Simulation summary

| Compound | Theory | Remark | Rate per path of descending the step by a hop (25 °C) [s⁻¹] | Rate per path of descending the step by a hop (100 °C) [s⁻¹] | Rate per path of descending the step by a hop (250 °C) [s⁻¹] | Rate per path of descending the step by a hop (400 °C) [s⁻¹] |
|---|---|---|---|---|---|---|
| lone molybdenum adatom at a close-packed step on Mo(110) whose edge has titanium in every second site | transition-state theory on PBEsol | the same calculation in r2SCAN+rVV10 missed its lab check on barriers; the adatom is metastable, as it's lower once it enters or rearranges the surface; the added element's arrangement is assumed | 1.3e-26 | 6.9e-19 | 4.3e-10 | 3.2e-05 |
| isolated Ir adatom at an Ni-alloyed A-type step edge on Ir(111) (Ni in alternate edge sites) | transition-state theory on r2SCAN+rVV10 with PBEsol's prefactor | this method missed its lab check on barriers; the adatom is metastable, as it's lower once it enters or rearranges the surface; the slab's magnetism may be an artefact; the added element's arrangement is assumed | 2.2 | 530 | 280000 | 9.1e+06 |
| isolated Rh adatom at an W-alloyed A-type step edge on Rh(111) (W in alternate edge sites) | transition-state theory on RPBE with PBEsol's prefactor | the same calculation in r2SCAN+rVV10 missed its lab check on barriers; the added element's arrangement is assumed | 7.3e+06 | 9.4e+07 | 1.7e+09 | 8.7e+09 |
| single Ru adatom at an A step (with a square microfacet) of fcc Co(111) | transition-state theory on r2SCAN+rVV10 with RPBE's prefactor | this method missed its lab check on barriers | 9e-10 | 1.7e-05 | 1.3 | 670 |
| one adsorbed Cu atom at a B-type step (triangular microfacet) of Cu(111) with an alternating Cu–Mn step edge | transition-state theory on r2SCAN+rVV10 with PBEsol's prefactor | this method missed its lab check on barriers; the added element's arrangement is assumed | 12 | 2200 | 860000 | 2.4e+07 |
| a single Mo adatom at an A step (with a square microfacet) of Ru(0001) | transition-state theory on RPBE with PBEsol's prefactor | the same calculation in r2SCAN+rVV10 missed its lab check on barriers | 5.5e-05 | 0.12 | 800 | 110000 |
| one adsorbed Al atom at a B-type step (triangular microfacet) of Al(111) with an alternating Al–Si step edge | transition-state theory on r2SCAN+rVV10 | this method missed its lab check on barriers; the added element's arrangement is assumed; only a scale, as the barrier is under 3 kT | 1.6e+12 | 1.7e+12 | 2e+12 | 2.1e+12 |
| single Mo adatom at a close-packed step of Ta(110) | transition-state theory on RPBE with PBEsol's prefactor | the same calculation in r2SCAN+rVV10 missed its lab check on barriers | 9.7e-22 | 5.1e-15 | 2.4e-07 | 0.0042 |